Computed values

Task: estimate the r2SCAN+rVV10 result for the reaction F* + H* → HF(g) (recombinative desorption) at two neighbouring top atoms (Ge-F and Ge-H) on otherwise H-covered Si(111) (1.15 nm² cell) (remark: a state with two lone dangling bonds may have a lower, spin-polarized form).
Answer: ZPE correction to the reaction energy, with separated products as the final state -0.01 eV

Q: What does r2SCAN give for an O atom (bonded to 2 In and 2 Zn; 2.83 Å from the defect) at interstitial H (charge -1; as H on metal; nearest metals Zn at 1.7 Å, In at 1.9 Å, Zn at 2.7 Å, Zn at 2.8 Å and Zn at 3.0 Å) in amorphous ternary oxide containing indium and zinc in a mole ratio of 1 to 5 (remark: such values missed their lab check; a learned potential made the glass; usually not the lowest form at this charge; includes a lasting rearrangement of the glass)?
A: The nuclear quadrupole coupling constant C_Q of ¹⁷O is 2.04 MHz and the electric field gradient asymmetry parameter is 0.46.

Q: What does HSE06 give for the Ta_i defect in tetragonal InAlP2 [P-4m2] (remark: a lower state may be missing; spin-orbit coupling matters here, and is left out; less sure for a partly filled d or f shell; a charge may not be stable; this method missed its lab check)?
A: The (4+/2+) transition level above the valence band is 0.28 eV, the (4+/2+) transition level below the conduction band is 1.99 eV, the (0/-) acceptor level above the valence band is 2.22 eV and the (0/-) acceptor level below the conduction band is 0.05 eV.

Q: What does HSE06-D3(BJ)//r2SCAN+rVV10 with a ωB97M-V cluster correction give for the etch step (*O)SiF3 + HF(g) + H2O(g) → *OH + H2O(g) + SiF4(g) (HF breaking the last Si-O back bond, with H2O as the proton's relay; once the site has reacted with 2 HF) on low-cristobalite SiO2(101) with 4.9 NH2 per square nanometre (cell area 1.63 nm²) (remark: r2SCAN+rVV10 missed its lab check on barriers; a higher saddle may lie on the way; a lower path may exist; the saddle covers only a later part of the step; the saddle covers only part of the step; the surface is metastable, as it has a lower form)?
A: The activation energy of the reverse reaction starting from the adsorbed products is 0.42 eV.

Q: What does r2SCAN give for Ru at the Σ9 (114)[1-10] symmetric tilt grain boundary in fcc Cu (substituting for Cu 1.0 Å from the boundary plane, one solute atom per 1.08 nm²) (remark: this method missed its lab check)?
A: The segregation energy relative to a substitutional site in bulk Cu (negative = favorable segregation) is 0.05 eV.

Q: What does HSE06 on r2SCAN+rVV10 geometries give for charge-compensated Gd-doped tetragonal HfO2 (P42/nmc) with Gd on 12.5% of cation sites and vacancies on 3.12% of O sites (film constrained in plane to the (001) net of the polar phase, biaxially strained by +2%, own lowest-energy orientation, alloy modeled by one Hf28Gd4O62 SQS) (remark: not checked against measurements; the tetragonal cell is distorted, and is tetragonal only on average; 4f levels left out)?
A: The highest occupied energy level vs. that of the ferroelectric Pca2_1 film, aligned on the anions is 0.06 eV and the anion-aligned conduction band edge, with the polar Pca21 film's conduction band edge as zero is 0.54 eV.

Q: What does HISS give for O-deficient site (V_O) with added H close to the a-ZrO2/a-SiO2 interface (depth in a-ZrO2 = 0.3 Å, relative to interface 1) (remark: one site in one model; a metastable level in HSE06; includes a wider rearrangement of the stack; its depth differs with its charge; the same calculation in HSE06 missed its lab check)?
A: The Fermi level above the amorphous ZrO2 VBM at which charge states 0 and -1 have equal formation energy is 4.11 eV.

Task: estimate the rev-vdW-DF2 result for the reaction H2* → 2 H* on Si-terminated IrSi(011) (axes b < a < c) precovered with 15.3 Si per nm² (supercell area of 1.57 nm²) (remark: this method missed its lab check on clean surfaces' barriers; a stray imaginary mode, so a lower structure may lie near; the layer is metastable).
Answer: activation barrier relative to the adsorbed reactant 0.62 eV

Q: What does r2SCAN ΔSCF on r2SCAN+rVV10 geometries give for a C atom (in C4F5; bonded to 2 C and F) of reacted hexafluorobutadiene (split into C4F5 (on O) and F (on Hf)) on aminated (001)-oriented monoclinic HfO2 with surface densities of 3.8 nm⁻² for bridging NH2 and 3.8 nm⁻² for bridging OH (surface coverage 0.95 nm⁻²) (remark: not checked against measurements; the surface is metastable, as it has a lower form; other products may be lower)?
A: The C 1s binding energy shift with respect to C bonded to 2 C and F in the free C4F6 molecule is -2.34 eV, the initial-state part of the C 1s shift (relative to C bonded to 2 C and F in gaseous C4F6) is -1.20 eV and the final-state (screening) part of the C 1s shift (relative to C bonded to 2 C and F in gaseous C4F6) is -1.14 eV.

Task: estimate the TASK result for an O vacancy near the interface of SiO2 on Si(001) (3.1 Å into the amorphous SiO2 from interface 2, at a site bonded to 2 Si) (remark: one site in one model; the carrier is trapped on other atoms nearby; its rebonding leaves an atom further out short of a bond; the defect moves or rebonds away from this site; the same calculation in HSE06 missed its lab check).
Answer: effective correlation energy U for defect charge q = 0 4.18 eV

Q: What does HSE06 ΔSCF on r2SCAN+rVV10 geometries give for a surface O atom (bonded to 2 Al, and to Al of the adsorbate; accepting an H bond from O; level with the adsorbate-free surface's top heavy atom) beside the adsorbed product of the step O-H* + AlMe3 → O-AlMe2* + CH4 on hydroxylated α-Al2O3(0001), with 15.3 bridging OH per nm² (coverage 0.73 per nm²) (remark: its lab check passed, but had no case like this; the product may have lower forms)?
A: The O 1s BE shift from the substrate signal is -0.11 eV.

Q: What does HSE06 on r2SCAN geometries give for an O atom (bonded to 1 Ga and 3 Zn; to 1 Ga and 2 Zn without the defect; 2.94 Å from the defect) at an O vacancy holding two H (charge 0; as two H on metals; the missing O was bonded to 1 Ga and 3 Zn; nearest metals Ga at 1.8 Å, Zn at 2.0 Å, Zn at 2.7 Å, Zn at 2.8 Å and Zn at 3.1 Å) in amorphous Ga-Zn oxide (Ga:Zn = 1:5) (remark: such values missed their lab check; a learned potential made the glass; the sign means little, as η is near 1)?
A: The nuclear quadrupole coupling constant C_Q of ¹⁷O is 2.42 MHz.